aqueous cleavage of the Si-F bond of Si(OSiH3)3-F (a cluster model of fluorinated SiO2) by water (helped by NH4⁺), 3 additional explicit H₂O, etchant at 1 mol L⁻¹, associative reaction path by PBE0-D3(BJ)/SMD//B3LYP-D4 (remark: this method missed its lab check; the change with temperature is unreliable) → log10 of the Eyring rate per bond in s⁻¹ (80 °C, 1 mol/L of etchant) -1.4
a-In–Ga–Zn–O with cation ratio In:Ga:Zn = 1:1:4, O atom (bonded to 2 Ga and 1 Zn; 3.25 Å from the defect) at an O vacancy (charge +2; the missing O was bonded to 1 In, 1 Ga and 2 Zn; nearest metals Zn at 1.7 Å, Zn at 2.1 Å, Ga at 2.3 Å, In at 2.7 Å and Zn at 3.1 Å) by LAK on r²SCAN geometries (remark: such values missed their lab check; a learned potential made the glass) → quadrupole coupling C_Q of ¹⁷O 5.02 MHz